{"formula": "Ir2PdSi2 (100)", "sg": "P4/mbm", "case": "7.0 Å thick layer", "xc": "mBEEF", "N(E) within ~0.2 eV of E_F [states/eV per atom]": 0.482}
{"formula": "Na2Li2SrP2", "sg": "R-3m", "xc": "SevenNet-l3i5 (machine-learned potential)", "c44 [GPa]": 24.04, "Voigt-Reuss-Hill Poisson ratio ν_VRH": 0.198, "isotropic aggregate V_P [km s⁻¹]": 5.364, "isotropic aggregate V_S [km s⁻¹]": 3.293, "elastic Debye temperature θ_D [K]": 391.1}
{"formula": "AuCu", "sg": "Pmma", "case": "V_Cu^{×} defect, supercell size: 32 atoms", "xc": "DFT-r2SCAN", "N(E) within ~0.4 eV of E_F [states/eV per atom]": 0.269}
{"formula": "ordered Ta0.25Nb0.75Al3", "sg": "P2/m", "case": "Ge_Al defect (site 1 of 6), substitution level 1/24", "xc": "DFT-HSE06", "substitution energy [eV]": 0.71}